{"formula": "InGa2AsSb2", "sg": "No. 44", "case": "under uniaxial strain of +1.5% in the [001] direction", "xc": "DFT (r2SCAN)", "lowest q = 0 optical phonon frequency ν_opt (minus sign if imaginary) [cm^-1]": 46.96}
{"formula": "Zn3Se2Te", "sg": "No. 119", "xc": "PET-OMat-S+D3(BJ) (machine-learned potential)", "lowest q = 0 optical phonon frequency ν_opt (minus sign if imaginary) [cm^-1]": 49.53}
{"formula": "ordered NaBa0.5Sr0.5Sb", "sg": "No. 115", "case": "constrained to the Na2BaSrAs2 lattice", "xc": "DFT-PBEsol", "lowest q = 0 optical phonon frequency ν_opt (minus sign if imaginary) [cm^-1]": 56.50}
{"formula": "Cu2GeS3", "sg": "Cmc21", "measured": "Cu2GeS3 (high-temperature modification, F-43m): thermal conductivity 1.2 W/(m K) (sample with excess chalcogen)", "xc": "DFT (r2SCAN)", "lowest q = 0 optical phonon frequency ν_opt (minus sign if imaginary) [cm^-1]": 64.46, "orientation-averaged phonon thermal conductivity at 300 K [W/mK]": 7.168, "average κL at 300 K (isotopically pure) [W/mK]": 7.222}
{"formula": "ordered Hf0.5Zr0.5O2", "sg": "No. 119", "xc": "DFT (r2SCAN)", "lowest q = 0 optical phonon frequency ν_opt (minus sign if imaginary) [cm^-1]": 131.1, "orientation-averaged phonon thermal conductivity at 300 K [W/mK]": 15.39, "κL perpendicular to c at 300 K [W/mK]": 18.99, "c-axis component of the lattice thermal conductivity tensor at 300 K [W/mK]": 8.195, "average κL at 300 K (isotopically pure) [W/mK]": 15.51}
{"formula": "Zr3S4Te2", "sg": "No. 156", "case": "-1% (0001) biaxial strain", "xc": "r2SCAN+D3(BJ)", "lowest q = 0 optical phonon frequency ν_opt (minus sign if imaginary) [cm^-1]": 20.72}
{"formula": "NiCuRh4La2B2", "sg": "No. 139", "xc": "SevenNet-l3i5 (machine-learned potential)", "lowest q = 0 optical phonon frequency ν_opt (minus sign if imaginary) [cm^-1]": -69.58}
{"formula": "MnSbO2I", "sg": "P21/m", "xc": "DFT-PBEsol", "remark": "not the ground state", "lowest q = 0 optical phonon frequency ν_opt (minus sign if imaginary) [cm^-1]": 50.71}